## clean Rh(111), Co atom (in C5H5Co; bonded to 5 C, and to 3 Rh of the surface) of the adsorbed product of the step Co(C5H5)(CO)* → Co(C5H5)* + CO* (earlier: CoCp(CO)2 dissociates at its bond to CO), coverage 1.01 per nm²
PBEsol ΔSCF on r2SCAN+rVV10 geometries results
remark: its lab check passed, but had no case like this; may be in another magnetic state; its calibration, in a metal, may not carry over; the product may have lower forms; less sure for a transition metal in a compound
Co 2p3/2 core-level binding energy relative to EF (calibrated against one experimental peak): 778.36 eV

## bilayer of GaSe-type GaInS2 (S-In-Ga-S from the bottom) on GaSe with its upper layer shifted 7/12 of the cell's long diagonal from AbbA AbbA stacking, sites lettered from the bottom, anions in capitals, strained to a common lattice, AbbA BccB is at 1/3
r2SCAN+rVV10 results
remark: not checked against measurements
sliding energy measured from the AbbA BccB registry: 6.44 meV per unit cell
vdW gap d_vdW (atomic plane to atomic plane): 3.251 Å
potential step ΔV (upper minus lower vacuum): 335.0 mV

## α-cristobalite SiO2(101) with 4.9 NH2 per nm², etch step (*O)3Si(NH2) + HCl(g) → (*O)3SiCl + NH3(g) (HCl replacing NH2), 1.63 nm² cell
HSE06-D3(BJ)//r2SCAN+rVV10 with a CCSD(T) cluster correction results
remark: r2SCAN+rVV10 missed its lab check on barriers; a higher saddle may lie on the way; a lower path may exist; the saddle covers only a later part of the step; the saddle covers only part of the step; the surface is metastable, as it has a lower form
reverse activation energy relative to the adsorbed products: 1.07 eV

## β-Si3N4(0001) with 6.0 NH2 and 6.0 NH per nm², band of the rock of NH2 bonded to Hf (one mode per cell) at the reacting site before the step N-H* + N-Hf(NH2)3* → (N)2Hf(NH2)2* + NH3 (earlier: HfCl4 binds at N-H and loses Cl as HCl, then NH3 replaces the grafted group's Cl with NH2, releasing HCl (three times)), 1.5 nm² cell
r2SCAN+rVV10 results
remark: not checked against measurements; less sure, as it couples to atoms that were held
IR intensity per cell with the field normal to the surface: 11 km/mol

## InGaZnO₄ (amorphous), reaction In-O + H2 → In-H + H-O of one molecule with one In-O bond, at one 2.18 Å bond picked as typical, with the attacked In bonded to 5 O, and the leaving O to 1 Ga, 1 Zn and 1 In at angles of 114° and 126° to the bond, with the molecule beside it, before it reacts
r2SCAN+rVV10 results
remark: a learned potential made the glass
distance between the attacked In and the leaving O: 2.22 Å
In–H distance (attacked atom to the molecule's attacking atom): 2.14 Å
H(attacking)–H(transferred) distance: 0.75 Å
leaving O–transferred H separation: 2.21 Å

## single O vacancy near where noncrystalline Al₂O₃ meets the (001) face of SnO, 2.7 Å into the amorphous Al2O3 from interface 1, total charge 0, reaction: the O vacancy + H2 → 2 H on its cations
r2SCAN+rVV10 + harmonic transition-state theory results
remark: one path at one site in one model; the products have a lower arrangement; only H's modes are counted; no tunnelling; not checked against measurements
kH/kD for the reverse reaction at 125 °C: 1.6
kH/kD for the reverse reaction at 400 °C: 1.5

## wet-etch reaction in which liquid water breaks the Si-Si bond of silicon modeled as a Si(OH)₃-SiH(SiH₃)₂ cluster, 3 further explicit waters, in pure water, associative path
LC-ωPBE-D3(BJ)/SMD//B3LYP-D4 results
remark: this method missed its lab check; in ωB97M-V/SMD it lies below a neighboring minimum, so is no barrier from that side
G(TS1) − G(separated reactants) for Si–O formation at 25 °C: 56.4 kJ mol⁻¹
free energy of the third activated complex (H transfer) relative to the sum of the individual reactant free energies at 25 °C: 56.4 kJ mol⁻¹

## 2H-phase MoTe₂ (P63/mmc) with 4.17% Ta-for-Mo substitution (dopant concentration 5.4×10²⁰ cm⁻³), bulk layered crystal, periodic array of neutral dopants, at the undoped r2SCAN+rVV10 lattice, no spin-orbit coupling
r2SCAN on r2SCAN+rVV10 geometries results
remark: not checked against measurements; the sampled k-points may miss some valleys
εv − εF for the undoped host with a jellium background at matched hole concentration: 0.138 eV